Simulation summary

1. α-quartz GeO2, O monovacancy adjacent to an O monovacancy (V_{O}–V_{O}), charge +2: r2SCAN (remark: such values missed their lab check; an unsure alignment) Ge 2p binding energy shift relative to defect-free bulk in the initial-state approximation (single atom 0.9 Å from the defect centre) -0.06 eV, O 1s ΔBE (initial state, defective minus perfect crystal, 2-atom average at 2.4 Å from the defect center) 0.03 eV, O 1s ΔBE (initial state, defective minus perfect crystal, 2-atom average at 3.0 Å from the defect center) 0.66 eV, O 1s binding energy shift relative to defect-free bulk in the initial-state approximation (single atom 3.8 Å from the defect centre) 0.80 eV, O 1s ΔBE (initial state, defective minus perfect crystal, 2-atom average at 3.9 Å from the defect center) 1.23 eV, Ge 2p binding energy shift relative to defect-free bulk in the initial-state approximation (single atom 4.3 Å from the defect centre) 1.53 eV